Calculated properties

| Crystal | Space group | Case | Functional | Result |
|---|---|---|---|---|
| O6 Rh1 Sc3 | R3̄, rhombohedral | gap: HSE06, wavelength: 589, thickness: 500 | an independent-particle absorption spectrum with spin-orbit coupling (PBE, with HSE06's shift) | calculated blueshift of the optical absorption onset from the electronic band gap, spin–orbit effects included 0.12 eV; polarization anisotropy of the absorption onset with spin-orbit coupling 0.03 eV; absorption coefficient at 589 nm with SOC 0.00 per μm; maximum theoretical photovoltaic efficiency of a 500 nm thick absorber layer including spin-orbit coupling 0.0 %; refractive index n at 589 nm (with SOC) 2.24; double refraction at a wavelength of 589 nm with spin-orbit effects included 0.012 |
| Bi2 Br3 Cu1 O2 | Cmcm, orthorhombic | gap: HSE06, wavelength: 589, thickness: 500 | an independent-particle absorption spectrum with spin-orbit coupling (r2SCAN, with HSE06's shift) | calculated blueshift of the optical absorption onset from the electronic band gap, spin–orbit effects included 1.27 eV; refractive index n at 589 nm (with SOC) 2.58; double refraction at a wavelength of 589 nm with spin-orbit effects included 0.154 |
| Ag1 Cl6 Ir1 Rb2 | Fm3̄m, cubic | gap: HSE06, wavelength: 589, thickness: 500 | an independent-particle absorption spectrum with spin-orbit coupling (PBE, with HSE06's shift) | calculated blueshift of the optical absorption onset from the electronic band gap, spin–orbit effects included 0.67 eV; polarization anisotropy of the absorption onset with spin-orbit coupling 0.00 eV; absorption coefficient at 589 nm with SOC 0.01 per μm; maximum theoretical photovoltaic efficiency of a 500 nm thick absorber layer including spin-orbit coupling 7.8 %; refractive index n at 589 nm (with SOC) 2.16; double refraction at a wavelength of 589 nm with spin-orbit effects included 0.000 |